DFT results

* C₅H₅ClIN (space group P2₁/m), under uniaxial strain of -0.75% in the [001] direction: MACE-MPA-0+D3(BJ) (machine-learned potential) (remark: doubtful: it relaxed to a cell whose proportions differ from the given one's by over 8%) energy relative to the unstrained structure 0.075 meV atom⁻¹, uniaxial stress σ (positive in tension) -0.211 GPa
* TaNbN (space group Cm), -1.5% biaxial strain parallel to (001): DFT-r2SCAN (remark: doubtful) energy relative to the unstrained structure 8.818 meV atom⁻¹
* Ba2CuNi3P8 (space group P-4m2), -2.4% uniaxial strain along [110]: PET-MAD-S 1.6 (machine-learned potential) energy relative to the unstrained structure 4.088 meV atom⁻¹, uniaxial stress σ (positive in tension) -3.027 GPa
* CoIn2 (space group Fddd), +1.5% uniaxial strain along [001]: DFT-r2SCAN energy relative to the unstrained structure 1.770 meV atom⁻¹, uniaxial stress σ (positive in tension) 2.163 GPa
* PuRh3 (space group Pm-3m), +3.6% biaxial strain in the (111) plane, other dimensions held: PET-OMat-S (machine-learned potential) energy relative to the unstrained structure 49.62 meV atom⁻¹, direction-averaged in-plane stress σip (positive for tension) 13.14 GPa
* ordered Cd₀.₂₅Hg₀.₂₅Zn₀.₅S (space group I4̄2m), under uniaxial strain of -1% in the [001] direction: DFT-r2SCAN energy relative to the unstrained structure 0.349 meV atom⁻¹, uniaxial stress σ (positive in tension) -0.440 GPa
* cubic SrTiO₃ (space group Pm3̄m), +1.2% biaxial strain parallel to (111): DFT-PBEsol energy relative to the unstrained structure 3.949 meV atom⁻¹, direction-averaged in-plane stress σip (positive for tension) 4.360 GPa
* cubic TiS2 (space group Fd-3m), -0.8% uniaxial strain along [001]: DFT-r2SCAN energy relative to the unstrained structure 0.314 meV atom⁻¹, uniaxial stress σ (positive in tension) -0.512 GPa
* Cu₂ZnO₄ (space group I4₁/a), -2.4% biaxial strain parallel to (001): DFT-PBEsol energy relative to the unstrained structure 10.34 meV atom⁻¹, direction-averaged in-plane stress σip (positive for tension) -7.122 GPa
* VPt₃Zn₂ (space group P4/mmm), -0.8% biaxial strain parallel to (001): SevenNet-l3i5 (machine-learned potential) energy relative to the unstrained structure 1.305 meV atom⁻¹, direction-averaged in-plane stress σip (positive for tension) -1.818 GPa
* Cu7Ag2 (space group P-31m), +1.5% shear strain between [0001] and [1-100]: DFT-PBEsol energy relative to the unstrained structure 0.468 meV atom⁻¹, tangential stress 0.778 GPa
* GaAl3BP5 (space group R3m), +0.5% biaxial strain in the (10-10) plane: PET-MAD-S 1.6 (machine-learned potential) energy relative to the unstrained structure 0.645 meV atom⁻¹, direction-averaged in-plane stress σip (positive for tension) 1.026 GPa
* In₂AlN₂As (space group P3m1), +2% biaxial strain parallel to (0001): DFT-PBEsol (remark: doubtful) energy relative to the unstrained structure 7.389 meV atom⁻¹
* CoPtNiSi₃ (space group Pmm2), -1% biaxial strain parallel to (100): PET-OMat-S (machine-learned potential) (remark: doubtful: it relaxed to a cell whose proportions differ from the given one's by over 8%) energy relative to the unstrained structure 0.210 meV atom⁻¹, direction-averaged in-plane stress σip (positive for tension) -0.205 GPa
* IrRu₇ (space group Fm3̄m), +0.75% shear deformation between [110] and [001]: GFN1-xTB (tight binding) energy relative to the unstrained structure 0.457 meV atom⁻¹, tangential stress 1.424 GPa
* ordered HgS₀.₂Te₀.₈ (space group Imm2), +1% biaxial strain parallel to (010): PET-OMAD-S (machine-learned potential) energy relative to the unstrained structure 1.337 meV atom⁻¹, direction-averaged in-plane stress σip (positive for tension) 0.649 GPa
* ordered InP₀.₂As₀.₈ (space group Imm2), +2.25% biaxial strain parallel to (100): PET-OMat-S (machine-learned potential) energy relative to the unstrained structure 9.246 meV atom⁻¹, direction-averaged in-plane stress σip (positive for tension) 2.194 GPa
* LaTaN2O (space group Fmmm), +1% biaxial strain in the (100) plane: DFT-PBEsol energy relative to the unstrained structure 3.822 meV atom⁻¹, direction-averaged in-plane stress σip (positive for tension) 4.991 GPa
* β-MoSi₂ (space group P6₂22), +3% [0001] uniaxial strain, lateral dimensions fixed: SOGGA11 energy relative to the unstrained structure 12.44 meV atom⁻¹, uniaxial stress σ (positive in tension) 9.449 GPa
* ordered PdTe₀.₅Se₀.₅S (space group P1), +0.5% biaxial strain parallel to (001): DFT-PBEsol energy relative to the unstrained structure 0.473 meV atom⁻¹, direction-averaged in-plane stress σip (positive for tension) 0.727 GPa
* MoAu₅ (space group P6̄2m), +2% biaxial strain parallel to (0001): EAM (force field) energy relative to the unstrained structure 8.168 meV atom⁻¹, direction-averaged in-plane stress σip (positive for tension) 3.613 GPa
* Ga5N2P2As (space group Imm2), -2% uniaxial strain along [010]: DFT-r2SCAN energy relative to the unstrained structure 3.868 meV atom⁻¹, uniaxial stress σ (positive in tension) -3.706 GPa
* C14H18Ag2Cl4N2 (space group C2/m), +3% biaxial strain in the (001) plane, other dimensions held: rVV10 energy relative to the unstrained structure 1.895 meV atom⁻¹, direction-averaged in-plane stress σip (positive for tension) 0.800 GPa
* Ag4InGa (space group Cmcm), -1% biaxial strain in the (100) plane: PET-OMAD-S (machine-learned potential) energy relative to the unstrained structure 1.629 meV atom⁻¹, direction-averaged in-plane stress σip (positive for tension) -1.512 GPa
* CuAg₃V₄O₁₂ (space group Immm), +3% biaxial strain parallel to (001): CHGNet 0.3.0 (machine-learned potential) energy relative to the unstrained structure 16.39 meV atom⁻¹, direction-averaged in-plane stress σip (positive for tension) 8.191 GPa
* AgCuHgGeTe₄ (space group I4̄), +1.6% [110] uniaxial strain, lateral dimensions fixed: DFT-PBEsol energy relative to the unstrained structure 1.701 meV atom⁻¹, uniaxial stress σ (positive in tension) 1.210 GPa
* TbMnSb₂ (space group P4/nmm), +1.2% biaxial strain parallel to (001): PET-OMat-S (machine-learned potential) energy relative to the unstrained structure 2.617 meV atom⁻¹, direction-averaged in-plane stress σip (positive for tension) 1.468 GPa
* BaPbTi₂O₆ (space group Amm2), under uniaxial strain of +1.6% in the [010] direction: PET-OMAD-S (machine-learned potential) energy relative to the unstrained structure 1.930 meV atom⁻¹, uniaxial stress σ (positive in tension) 2.989 GPa
* Ba₂ZrS₂Te₂ (space group I4/mmm), under uniaxial strain of +1.5% in the [001] direction: SevenNet-0 (machine-learned potential) energy relative to the unstrained structure 0.869 meV atom⁻¹, uniaxial stress σ (positive in tension) 0.556 GPa
* corundum-type V₂O₃, under uniaxial strain of +3% in the [112̄0] direction: DFT-r2SCAN (remark: doubtful) energy relative to the unstrained structure 2.589 meV atom⁻¹
* Nb₃MoRu₂ (space group P4/mmm), +1.5% [001] uniaxial strain, lateral dimensions fixed: revTPSS energy relative to the unstrained structure 3.702 meV atom⁻¹, uniaxial stress σ (positive in tension) 5.704 GPa
* Fe₂IrRh₃Pt₃ (space group Cm), +1.5% biaxial strain parallel to (010): SevenNet-l3i5 (machine-learned potential) (remark: not the ground state) energy relative to the unstrained structure 3.522 meV atom⁻¹, direction-averaged in-plane stress σip (positive for tension) 2.587 GPa